First-principles data

ωB97M-V//r²SCAN+rVV10 gives the reaction BH3(g) + Cl* → BH2* + HCl(g) (exchange with a surface group; the two bonds swap partners) at a surface Sn atom next to Ge on Cl-passivated Ge(001)-(2×1) (2.56 nm² cell) (remark: not checked against measurements; the saddle covers only part of the step) an activation energy from the adsorbed state of 0.90 eV, a TS energy vs. separated reactants of 0.43 eV and an overall energy barrier including desorption (largest rise from any state to a later one) of 0.90 eV.